First-principles data

Calculations on the (100) surface plane of Pb (Fm-3m, cubic) with r2SCAN yield a surface formation energy of 0.3 J/m². Experiment gives Pb (Fm-3m) a mean surface energy of 0.56 J/m² (generally measured just below melting point).
Calculations on the (112) surface plane of SrZn12 (I4/mmm, tetragonal) with r2SCAN yield a surface formation energy of 0.9 J/m².
Calculations on the (110) surface of Er2Pd2O7 (Fd-3m) with r2SCAN yield a surface formation energy of 2.4 J/m².
With r2SCAN, we obtain for the (111) surface plane of CuAu3 (I-43m, cubic) a surface formation energy of 1.0 J/m².
Calculations on the (100) surface of Cs2CaSnI6 (P21/c) (another cut) with r2SCAN+rVV10 yield a surface formation energy of 0.2 J/m².
Calculations on the (112) surface plane of Ta3Ru8Al3Sn2 (P4/mmm, tetragonal) with r2SCAN+rVV10 yield a surface formation energy of 3.0 J/m².
With r2SCAN, we obtain for the (130) surface plane of HfSn2O6 (Cmmm, orthorhombic) a surface formation energy of 1.5 J/m².
With r2SCAN+rVV10, we obtain for the (10-11) surface plane of CsLaO2 (R-3m, rhombohedral) a surface formation energy of 0.7 J/m².
Calculations on the (100) surface of SiO2 (C2/c) with r2SCAN yield a surface formation energy of 1.6 J/m². In experiments on SiO2 (amorphous), the mean surface energy is 0.27 J/m² (surface enthalpy).
With r2SCAN, we obtain for the (11-20) surface plane of MoTe (P63/m, hexagonal) a surface formation energy of 0.0 J/m².
With r2SCAN+U, we obtain for the (001) surface plane of WO2 (Pna21, orthorhombic) (remark: may be polar) a surface formation energy of 1.8 J/m².
With r2SCAN+rVV10, we obtain for the (101) surface plane of TlPO2F2 (Cmcm, orthorhombic) (remark: perhaps lowered by a distortion) a surface formation energy of 0.3 J/m².
With r2SCAN, we obtain for the (104) surface plane of Mo4Si7 (P-4c2, tetragonal) a surface formation energy of 1.8 J/m².
Calculations on the (001) surface plane of KAuO (I4/mmm, tetragonal) with r2SCAN yield a surface formation energy of 0.3 J/m².
With r2SCAN, we obtain for the (11-20) surface plane of YAuTe2 (P3m1, trigonal) (remark: perhaps lowered by a distortion) a surface formation energy of 0.3 J/m².
Calculations on the (111) surface plane of Mg2InIrTeO8 (C2, monoclinic) with r2SCAN (remark: may be polar) yield a surface formation energy of 1.0 J/m².
With r2SCAN+rVV10, we obtain for the (11-23) surface plane of RbBa2Ca2H9 (R-3m, rhombohedral) a surface formation energy of 0.5 J/m².
With r2SCAN, we obtain for the (100) surface plane of Nb4BS4 (I4/mcm, tetragonal) a surface formation energy of 0.0 J/m².
With r2SCAN+U, we obtain for the (21-31) surface of Sr3LaAl8Th4O24 (R32) a surface formation energy of 1.3 J/m².
Calculations on the (112) surface plane of LaCo2Al9 (I41/amd, tetragonal) (spin-unpolarized) with r2SCAN yield a surface formation energy of 1.2 J/m².
Calculations on the (211) surface plane of ZrCu5 (F-43m, cubic) with r2SCAN yield a surface formation energy of 1.9 J/m².
Calculations on the (103) surface plane of Zr2Ge (I4/mcm, tetragonal) with r2SCAN yield a surface formation energy of 2.1 J/m².
Calculations on the (10-13) surface plane of Zr3W2C4 (P-3m1, trigonal) with r2SCAN yield a surface formation energy of 1.6 J/m².
With r2SCAN, we obtain for the (20-21) surface plane of PdPtIn2 (P-3m1, trigonal) a surface formation energy of 1.1 J/m².